We ran r2SCAN+D3(BJ)-ATM on the (100) surface of Mg2Zn3Se5 in I-4m2 (6.1 Å film) (remark: doubtful: it includes the strain energy of another functional's geometry) and found that its surface energy σ is 0.59 J/m².
We ran r2SCAN on a neutral Au-on-Ta antisite in Hf2TaAu in P4/mmm (32-atom cell) and found that its mean radial displacement of the defect's first coordination shell (positive outward) is -0.019 Å and its largest displacement of a host atom is 0.082 Å.
We ran r2SCAN+rVV10 on a (1 0 0)-oriented Pt6Ni2Al surface in C2/m (8.1 Å slab) and found that its work function φ is 4.85 eV.
When a neutral rhodium-site vacancy (site 1 of 3) in Sr2Rh4Sn3Sb in P-4m2 (30-atom supercell, elemental reference states) is calculated with PBEsol, the formation energy is 0.91 eV.
When pyrite-type GeN2 is calculated with HSE06, the computed widest DOS gap near the Fermi level EF is 3.853 eV and the computed gap between the highest occupied and lowest unoccupied levels is 3.853 eV.
When a (1 1 0)-oriented Ca2Zn3Ge surface in Pmc21 (3.8 Å slab) is calculated with PBEsol, the computed electronic band gap is 0.00 eV.
We ran GAM on ScCu2O4 in C2/c (remark: doubtful: the cells may differ in a second way, such as a distortion that only some of them made, so their differences needn't come from the stated change) and found that its DOS within ~0.4 eV of EF is 0.410 states/eV per atom.
When a nickel substitutional on germanium in thortveitite-type Sc2Ge2O7 (1 of 8 replaced) is calculated with PBEsol, the net spin magnetization integrated over the cell is 4 μB and the maximum atom-resolved spin moment is 1.948 μB.
We ran HSE06 on a neutral selenium-on-sulfur antisite in Cd3S2Se in Immm (30-atom supercell, elemental reference states) (remark: doubtful: it includes the strain energy of another functional's geometry) and found that its formation energy is 0.10 eV.
We ran r2SCAN+D3(BJ) on a freestanding sheet of CdBr2 in R-3m (2L) (remark: doubtful) and found that its direction-averaged hole mass mh (harmonic mean) is 0.946 m0.
We ran HSE12 on AgGa2AsSe2 in I-4m2 and found that its computed electronic band gap is 1.18 eV.
When a bismuth substitutional on tellurium (next to 1 La, 3 Na and 2 Sb) in Na2LaSbTe4 in P2/m (1 of 16 replaced) is calculated with r2SCAN, the lattice parameter a is 7.860 Å, the b-axis lattice constant is 4.550 Å, the c-axis length is 7.978 Å, the mean distance between the dopant and its 6 nearest neighbours is 3.323 Å and the per-atom volume change ΔV/V0 is 0.886 %.
Experimentally, undoped Nb2O5 (phase not stated) has a band gap of 3.49 eV (approximate). We ran HSE06 on H substituting for O (next to 3 Nb) in B-Nb2O5 in C2/c (1 in 20) and found that its computed widest DOS gap near the Fermi level EF is 2.651 eV, its computed gap between the highest occupied and lowest unoccupied levels is 1.190 eV, its net spin magnetization integrated over the cell is 1 μB and its maximum atom-resolved spin moment is 0.410 μB.
When a neutral aluminum-on-antimony antisite in Zr4AlC2Sb in P-6m2 (supercell of 32 atoms) is calculated with BEEF-vdW, the DOS within ~0.4 eV of EF is 0.388 states/eV per atom.
We ran vdW-DF3-opt2 on Hf2RuRh in P4/mmm and found that its DOS within ~0.2 eV of EF is 0.700 states/eV per atom, its Fermi-surface average of vF is 4.134 10⁵ m/s, its Voigt–Reuss–Hill shear modulus is 60.90 GPa, its E_Hill is 165.9 GPa, its elastic stiffness c11 is 278.4 GPa and its elastic stiffness c12 is 152.9 GPa.
When a neutral tin-site vacancy in ordered Ba0.5Ca0.5SnO3 in Pmn21 (40-atom supercell, elemental reference states) is calculated with MACE-MPA-0 (machine-learned potential), the formation energy is 9.38 eV.
We ran r2SCAN on Ti3CuAl8 in Imm2 and found that its DOS within ~0.4 eV of EF is 0.420 states/eV per atom.
When a (1 1 0)-oriented ScZr4N5 surface in I4/m (5.1 Å slab) is calculated with HSE06 (remark: doubtful: it includes the strain energy of another functional's geometry), the surface energy σ is 2.30 J/m².
When the (010) surface of Cs4RhO4 in C2/m (13.2 Å film) is calculated with AM05, the electron affinity is 2.47 eV.
When a neutral aluminum-site vacancy in SrAl2Te4 in Cccm (supercell of 28 atoms) is calculated with revM06 (remark: doubtful), the computed widest DOS gap near the Fermi level EF is 0.480 eV, the net spin magnetization integrated over the cell is 0.000 μB and the maximum atom-resolved spin moment is 0.000 μB.
When TiW8 in I4/mmm is calculated with v2-sregTM, the DOS within ~0.2 eV of EF is 0.340 states/eV per atom.
When ScRhCuSi2 in I-4m2 is calculated with r2SCAN, the DOS within ~0.2 eV of EF is 0.593 states/eV per atom.
When TiRuFeAl in F-43m is calculated with PBEsol, the bulk elastic modulus is 208 GPa.
When a neutral W vacancy (next to 2 Mo and 6 W) in W7Mo in Im-3m (32-atom cell, Mo-rich) is calculated with HSE06 (remark: doubtful: it includes the strain energy of another functional's geometry), the formation energy is 4.17 eV.